First-principles data

CaF2(111), reaction Ca(NMe2)* + F* + Ga(NMe2)3(g) → Ca(NMe2)2* + GaF(NMe2)2(g) at a top Ca atom (originally bonded to 7 F), 1.52 nm² cell / r2SCAN+rVV10 (remark: not checked against measurements; a state may be metastable) / reaction energy of the ligand's uptake: 1.44 eV
ZrF4(-111) in the β phase, reaction ZrH* + F* + H2(g) → ZrH2* + HF(g) at a top Zr atom (originally bonded to 6 F), 1.80 nm² cell / r2SCAN+rVV10 (remark: not checked against measurements) / reaction energy of the ligand's uptake: 2.12 eV
GaF3(01-12), fivefold site, reaction Ga* + F* + SiBr4(g) → GaBr* + SiFBr3(g) at a top Ga atom (originally bonded to 5 F), 2.01 nm² cell / RPBE//r2SCAN+rVV10 (remark: not checked against measurements; a state may be metastable) / reaction energy of the ligand's uptake: -0.44 eV
fluorinated monoclinic HfO2(-111), with 18.3 F per nm², reaction HfBr3* + F* + SiBr4(g) → HfBr4* + SiFBr3(g) at a top Hf atom (originally bonded to 6 F; already out on the surface, 6.3 Å from its lattice site), in a rebuilt form of the surface, 1.31 nm² cell / RPBE//r2SCAN+rVV10 (remark: not checked against measurements; a state may be metastable; the surface has many rebuilt forms, and lower ones may exist; the surface is metastable, as it has a lower form) / reaction energy of the ligand's uptake: 0.22 eV
(110) surface of MgF2, reaction Mg* + F* + Hacnac(g) → Mg(acnac)* + HF(g) (acnac = 4-iminopent-2-en-2-olate) at a top Mg atom (originally bonded to 5 F), 1.58 nm² cell / rev-vdW-DF2//r2SCAN+rVV10 (remark: not checked against measurements) / reaction energy of the ligand's uptake: -0.02 eV
α-PdCl2(110), reaction Pd(OCH3)* + Cl* + CH3OH(g) → Pd(OCH3)2* + HCl(g) at a top Pd atom (originally bonded to 4 Cl), 1.55 nm² cell / r2SCAN+rVV10 (remark: not checked against measurements) / reaction energy of the ligand's uptake: 0.71 eV
(111) surface of CdF2, reaction Cd* + F* + Sn(acac)2(g) → Cd(acac)* + SnF(acac)(g) at a top Cd atom (originally bonded to 7 F), 1.50 nm² cell / RPBE//r2SCAN+rVV10 (remark: not checked against measurements) / reaction energy of the ligand's uptake: 0.63 eV
SrF2(111), reaction Sr(HCOO)* + F* + HCOOH(g) → Sr(HCOO)2* + HF(g) at a top Sr atom (originally bonded to 7 F), 1.29 nm² cell / RPBE//r2SCAN+rVV10 (remark: not checked against measurements) / reaction energy of the ligand's uptake: 0.47 eV
six-coordinate site of α-AlF3(01-12), reaction Al* + F* + Hdmae(g) → Al(dmae)* + HF(g) (dmae = 2-dimethylaminoethoxide) at a top Al atom (originally bonded to 6 F), 1.92 nm² cell / ωB97M-V//r2SCAN+rVV10 (remark: not checked against measurements) / reaction energy of the ligand's uptake: -1.00 eV
(110) surface of CuBr, reaction Cu* + NH3(g) → Cu(NH3)* at a top Cu atom (originally bonded to 3 Br), 1.78 nm² cell / HSE06-D3(BJ)//r2SCAN+rVV10 (remark: not checked against measurements; the whole slab distorted, so it may not be the real surface) / reaction energy of the ligand's uptake: -0.91 eV
GaN(0001) with three F for every four top Ga atoms, reaction Ga* + F* + Si(CH3)3(OCH3)(g) → Ga(OCH3)* + SiF(CH3)3(g) at a top Ga atom (originally bonded to 3 N and 3 F), 1.40 nm² cell / r2SCAN+rVV10 (remark: not checked against measurements; the polar slab has an unscreened field) / reaction energy of the ligand's uptake: -0.79 eV
(110) surface of CuCl, reaction Cu* + Cl* + Hdmae(g) → Cu(dmae)* + HCl(g) (dmae = 2-dimethylaminoethoxide) at a top Cu atom (originally bonded to 3 Cl), 1.60 nm² cell / HSE06-D3(BJ)//r2SCAN+rVV10 (remark: not checked against measurements; the whole slab distorted, so it may not be the real surface) / reaction energy of the ligand's uptake: 0.52 eV
bare beta-Ga2O3(010), reaction Ga(OiPr)2* + iPrOH(g) → Ga(OiPr)3* + H* (on O) at a top Ga atom (originally bonded to 3 O), 1.37 nm² cell / rev-vdW-DF2//r2SCAN+rVV10 (remark: not checked against measurements; a state may be metastable; the surface is metastable, as it has a lower form) / reaction energy of the ligand's uptake: -1.25 eV
(111) surface of BaF2, reaction BaCl* + F* + HCl(g) → BaCl2* + HF(g) at a top Ba atom (originally bonded to 7 F), 1.48 nm² cell / HSE06-D3(BJ)//r2SCAN+rVV10 (remark: not checked against measurements) / reaction energy of the ligand's uptake: -0.35 eV
amorphous HfOF2, reaction HfI3* + F* + HI(g) → HfI4* + HF(g) at a top Hf atom (originally bonded to 6 F), 1.39 nm² cell / HSE06-D3(BJ)//r2SCAN+rVV10 (remark: not checked against measurements; a state may be metastable; one site of one small amorphous model) / reaction energy of the ligand's uptake: 0.58 eV
fluorinated bixbyite Y2O3(111), with 3.1 F per nm², reaction Y(NMe2)* + F* + HNMe2(g) → Y(NMe2)2* + HF(g) at a top Y atom (originally bonded to 3 O and 3 F), 1.94 nm² cell / rev-vdW-DF2//r2SCAN+rVV10 (remark: not checked against measurements; a state may be metastable) / reaction energy of the ligand's uptake: 2.09 eV
fluorinated α-Al2O3(0001) with 15.3×10¹⁴ F/cm², reaction Al(NH2)* + F* + NH3(g) → Al(NH2)2* + HF(g) at a top Al atom (originally bonded to 3 O and 3 F), 1.37 nm² cell / r2SCAN+rVV10 (remark: not checked against measurements; a state may be metastable) / reaction energy of the ligand's uptake: 0.97 eV
NiF2(110), reaction Ni(PMe3)* + PMe3(g) → Ni(PMe3)2* at a top Ni atom (originally bonded to 5 F), 1.20 nm² cell / RPBE//r2SCAN+rVV10 (remark: not checked against measurements) / reaction energy of the ligand's uptake: 0.51 eV
chlorinated monoclinic HfO2(-111), with 9.2 Cl per nm², reaction Hf(acnac)* + Cl* + Hacnac(g) → Hf(acnac)2* + HCl(g) (acnac = 4-iminopent-2-en-2-olate) at a top Hf atom (originally bonded to 4 O and 3 Cl), 1.31 nm² cell / RPBE//r2SCAN+rVV10 (remark: not checked against measurements; includes the strain of a crowded layer; may include a rearrangement of the surface) / reaction energy of the ligand's uptake: 1.25 eV
β-ZrF4(100) with one added ZrF4 unit, reaction Zr(dmae)* + F* + Hdmae(g) → Zr(dmae)2* + HF(g) (dmae = 2-dimethylaminoethoxide) at the added Zr atom (originally bonded to 6 F), 1.54 nm² cell / HSE06-D3(BJ)//r2SCAN+rVV10 (remark: not checked against measurements) / reaction energy of the ligand's uptake: -0.53 eV